Calculated properties

formula & symmetry & case & theory & remark & result \\
\hline
Al & Fm-3m & randomly placed Ta atoms on Al sites, 5.8 per 100 lattice sites, atoms at rest, averaged over directions & LDA + Kubo-Greenwood on PBEsol geometries & - & residual resistivity 39.0 μΩ cm; residual resistivity per defect concentration 6.8 μΩ cm per % of sites \\
amorphous gallium zinc oxide with an atomic Ga:Zn ratio of 1:5 & - & O atom (bonded to 1 Ga and 3 Zn; 2.51 Å from the defect) at interstitial H (charge -1; as H on metal; nearest metals Zn at 1.6 Å, Zn at 1.8 Å, Zn at 3.0 Å, Zn at 3.0 Å and Zn at 3.2 Å) & r²SCAN & such values missed their lab check; a learned potential made the glass; usually not the lowest form at this charge; the sign means little, as η is near 1 & quadrupole coupling C_Q of ¹⁷O -1.91 MHz; field-gradient asymmetry η 0.90 \\
amorphous indium gallium oxide with an atomic In:Ga ratio of 1:2 & - & In atom (bonded to 5 O; 3.35 Å from the defect) at an O vacancy (charge 0; the missing O was bonded to 2 Ga; nearest metals Ga at 1.6 Å, Ga at 1.7 Å, Ga at 2.6 Å, In at 3.3 Å and In at 3.5 Å) & LAK on r2SCAN geometries & such values missed their lab check, which had only other elements; a learned potential made the glass & quadrupole coupling C_Q of ¹¹⁵In 250 MHz \\
freestanding ZnO thin film with (10$\bar{1}$0) orientation and 6 cation layers derived from the wurtzite structure (P63mc) & - & p(2×1), clean surfaces, 1 Mg on Zn sites per 34 Å², dopants one cation layer below the surface & r2SCAN+rVV10 & not checked against measurements; the k-mesh can miss a band edge & ionisation energy (face near the dopants) 5.92 eV; ionisation energy (far face) 5.92 eV; electron affinity (face near the dopants) 4.76 eV; electron affinity (far face) 4.76 eV; computed band gap (counting any surface states) 1.16 eV \\
wurtzite GaN & - & Zn–Li defect pair (Zn$_\text{Ga}$–Li$_\text{Ga}$), most favourable atomic arrangement for each defect charge & r²SCAN & the pair may not be bound; not checked against measurements & relaxation volume (charge -2, Fermi level at the valence band top) 3.2 Å³; relaxation volume (charge -2, Fermi level at the conduction band bottom) -8.2 Å³; slope of the formation energy with tensile biaxial strain in the (001) plane (charge -2, Fermi level at the valence band top) -13 meV/%; slope of the formation energy with tensile strain under uniaxial stress along [100] (charge -2, Fermi level at the valence band top, minimum over orientations) -18 meV/%; slope of the formation energy with tensile strain under uniaxial stress along [100] (charge -2, Fermi level at the valence band top, maximum over orientations) 2 meV/% \\
hexagonal Ti$_{5}$Si$_{3}$ & P6$_{3}$/mcm & randomly located titanium vacancy defects (V_Ti), 6.2 per 100 lattice sites, i.e. 10% of the Ti sublattice, ferromagnetic initialization & GGA-PBEsol & relaxed without spin & mean size of an atom's magnetic moment 0.00 μB; largest size of an atom's magnetic moment 0.05 μB \\
amorphous gallium zinc oxide with an atomic Ga:Zn ratio of 5:1 & - & O atom (bonded to 3 Ga; 2.89 Å from the defect) (the higher in shift of 2 such) at interstitial H (charge -1; as a hydroxyl; nearest metals Ga at 2.3 Å, Zn at 2.4 Å, Ga at 2.6 Å, Ga at 3.1 Å and Zn at 3.2 Å) & r²SCAN & not checked against measurements; a learned potential made the glass; metals trap two of the electrons; without the cell's charged background, about 0.2 eV higher per unit of positive charge; with the core hole its sign may differ & initial-state O 1s binding-energy shift (relative to its element's mean in the defect-free film) 0.22 eV; initial-state O 1s binding-energy shift (relative to the same atom without the defect) -0.23 eV \\
the reaction Ni(tmeda)Cl2* + AlI2* → Ni(tmeda)Cl* + AlClI2* on Al-terminated NiAl(100) & - & tmeda: tetramethylethylenediamine & harmonic transition-state theory on RPBE//rev-vdW-DF2 & the barrier may be far too high, as the path may not begin at the reactant's lowest pose; only an estimate, as no saddle converged; further bonds break past the saddle & log10 of the backward rate constant in s⁻¹ (300 °C, per site at unit coverages) 3.7 \\
(110) surface of silicon with every outermost atom terminated by a single hydrogen atom & - & etch step (*Si)(*SiH)2Si• + HF(g) → (*Si)(*SiH)2SiF + H(g) (the dangling bond taking F from HF), cell area 1.25 nm² & r2SCAN+rVV10 & - & change in the cell's outward dipole (after the step, with any gaseous product gone, from the surface before the step) -0.09 e Å \\
fluorinated anatase TiO$_{2}$(101) with an F coverage of 10.3 nm⁻² & - & reaction Ti(NMe2)2* + 2 F* → Ti vacancy + TiF2(NMe2)2(g) at a top Ti atom (originally bonded to 4 O and 2 F), 1.16 nm² supercell & rev-vdW-DF2//r2SCAN+rVV10 & not checked against measurements; a state may be metastable & desorption energy of the etch product 3.09 eV \\
γ-InSe (R3m) with 3.12 at.% of the In sublattice occupied by Ge (5.3×10^20 cm^-3) & - & bulk layered, fixed cell of the undoped crystal (r2SCAN+rVV10), periodic neutral dopants, upper-half site (along z) with 3 Se and 1 In nearest neighbors, 3m site, SOC excluded & LAK on r2SCAN+rVV10 geometries & not checked against measurements; another form is close in energy, and other methods may prefer it & shift of the valence band edge on doping (aligned at the host's cores) -0.016 eV; spectral weight kept by the valence band edge 99 %; share of the valence band edge on Ge 0.5 %; spin splitting of the valence band edge (minority minus majority) 0.016 eV \\
initially bare GaAs(110), after adsorbing 2.2 HBr per nm² & - & 1.35 nm² cell & r2SCAN+rVV10 & - & mean Bader charge before the modification (surface As bonded to 1 H of the added atoms) -0.63 e; mean Bader charge after the modification (surface As bonded to 1 H of the added atoms) -0.30 e; mean length of the intact back bonds to Ga before the modification (surface As bonded to 1 H of the added atoms) 2.435 Å; mean length of the intact back bonds to Ga after the modification (surface As bonded to 1 H of the added atoms) 2.456 Å \\
tetragonal HfSiO$_{4}$ & I4$_{1}$/amd & Ta in an interstitial position (Ta$_\text{i}$) & HSE & this charge state isn't settled & distance from the Ta atom to its nearest neighbour, O (charge -2) 2.21 Å; distance from the Ta atom to its nearest neighbour, O (charge -4) 1.98 Å; distance from the Ta atom to its nearest neighbour, O (charge -5) 2.03 Å \\
GaMe3 adsorbed on bare amorphous HfO2 & - & non-dissociative adsorption, θ = 0.84 nm⁻² & HSE06-D3//r2SCAN+rVV10 & not checked against measurements; one small patch, and a learned potential made the glass & adsorption energy (negative if bound) -1.88 eV \\
beta-Ga$_{2}$O$_{3}$ & - & Li–Ca defect pair (Li$_\text{Ga}$–Ca$_\text{Ga}$), charge -2, spin 1/2, on the Ga site with 4 O at a mean 1.84 Å and the Ga site with 6 O at a mean 2.00 Å, about C1 symmetry, nucleus: Ca with 6 O at 2.15 to 2.36 Å, part of the defect, 2.28 Å from the atom with the most spin & PBEsol on HSE06 geometries & the isotropic part lacks core polarization & isotropic ⁴³Ca hyperfine coupling a 3.10 MHz; axial ⁴³Ca hyperfine coupling b (A∥ = a + 2b) 0.13 MHz \\
gaseous RhOF & - & name: fluorooxorhodium & binary-encounter-Bethe (BEB) theory on G0W0 levels//ωB97X-D3(BJ) & not checked against measurements & total electron-impact ionization cross section at 12 eV 0.155 Å²; total electron-impact ionization cross section at 15 eV 0.966 Å²; total electron-impact ionization cross section at 20 eV 2.72 Å²; total electron-impact ionization cross section at 30 eV 5.17 Å²; total electron-impact ionization cross section at 50 eV 7.45 Å²; total electron-impact ionization cross section at 70 eV 8.24 Å² \\
4H-SiC & P6$_{3}$mc & F–Mg defect pair (F$_\text{i}$–Mg$_\text{Si}$), 4H polytype, charge -1, on the Si site with 4 C at 1.88 to 1.89 Å, atom: C with 1 F at 1.44 Å and 3 Si at 1.87 to 1.88 Å, 1.4 Å from the defect & PBEsol ΔSCF on r2SCAN geometries & such values missed their lab check & core-level C 1s binding-energy shift (relative to the same site in the perfect crystal) 1.57 eV; core-level C 1s binding-energy shift (relative to the mean over C's sites in the perfect crystal) 1.60 eV \\
adsorbate-free Pd(111) surface & - & ordered monolayer of the amine C8H19N (R-NH2 → RNH2*, R = octyl), 1-molecule cell, 5.09 molecules/nm² & optB88-vdW on rev-vdW-DF2 geometries & this kind of calculation missed its lab check; r2SCAN+rVV10's magnetism here may be an artefact; such changes were mostly too negative; noisy by about 0.05 eV & change in work function on coating -3.24 eV \\
bare Ir(111) slab & - & surface Ir atom (bonded to 9 Ir, and to W of the adsorbate; level with the adsorbate-free surface's top heavy atom) beside intact adsorbed WCl5, coverage = 0.98/nm2 & r2SCAN ΔSCF on r2SCAN+rVV10 geometries & its lab check passed, but had no case like this & core-level Ir 4f7/2 binding energy (from the Fermi level, calibrated to one measured line) 60.71 eV; core-level Ir 4f7/2 binding-energy shift (relative to the substrate's own line) -0.10 eV; initial-state part of the Ir 4f7/2 shift (relative to the substrate's own line) -0.46 eV; final-state (screening) part of the Ir 4f7/2 shift (relative to the substrate's own line) 0.36 eV \\
ZnTe & F-43m & As on Zn's site, charge +1, no free-carrier scattering, 1e20 defects/cm³, 300 K, relaxation-time approximation & PBEsol (partly with r2SCAN force constants) + T-matrix and Boltzmann transport & the same calculation in r2SCAN missed its lab check on dopants that give free carriers; the defect's scattering is probably a little low; from a small supercell, whose images affect the defect strongly & phonon frequency (below which 50% of the heat is carried) 0.90 THz; phonon mean free path (below which 50% of the heat is carried) 110 nm \\
monoclinic ZrO$_{2}$ & - & H–Ta defect pair (H$_\text{i}$–Ta$_\text{Zr}$), charge -1, C1 symmetry, local vibrational mode: the highest of 3, mainly a stretch of Ta-H & RPBE at r2SCAN's lattice & - & harmonic wavenumber 1695 cm-1 \\
Ge at the Rh(111)/β-Si$_{3}$N$_{4}$(0001) coincidence interface & - & solute on the most open Rh site, one per 1.56 nm², 25:3 cell match, 30° rotation, Si$_{3}$N$_{4}$ strain 2% and 2% & r²SCAN & not checked against measurements; an idealized interface, with no sites tried inside the Si3N4 & segregation energy from a substitutional site in bulk Rh (negative if bound) -0.51 eV \\
amorphous In-Ga-Zn oxide (In:Ga:Zn = 1:1:2) & - & O atom (bonded to 2 In and 1 Ga; to 2 In, 1 Ga and 1 Zn without the defect; 2.61 Å from the defect) at an O vacancy holding one H (charge -1; as H on metal; the missing O was bonded to 1 In, 1 Ga and 2 Zn; nearest metals In at 2.0 Å, Zn at 2.0 Å, Zn at 2.1 Å, Ga at 2.2 Å and Zn at 3.4 Å) & r²SCAN & not checked against measurements; a learned potential made the glass; metals trap two of the electrons, and in HSE06 such forms are almost never as stable as charge +1; without the cell's charged background, about 0.2 eV higher per unit of positive charge; with the core hole its sign may differ & initial-state O 1s binding-energy shift (relative to its element's mean in the defect-free film) -0.07 eV; initial-state O 1s binding-energy shift (relative to the same atom without the defect) 0.09 eV \\
hydroxylated (101) face of α-cristobalite (SiO$_{2}$) bearing 4.9 Q³ silanols per nm² & - & etch step (*O)2GeF2 + HF(g) + H2O(g) → (*O)GeF3 + *OH + H2O(g) (HF breaking the Ge-O back bond, with H2O as the proton's relay; once the site has reacted with 1 HF; Ge in place of the reacting Si atom), cell area 1.63 nm² & r2SCAN+rVV10 & this method missed its lab check on barriers; the saddle may be that of another motion & activation barrier (from the adsorbed state) 0.84 eV; transition-state energy (relative to the separated reactants) -0.71 eV; reverse barrier (from an intermediate) 0.61 eV; overall barrier (largest rise from any state to a later one, desorption included) 1.24 eV \\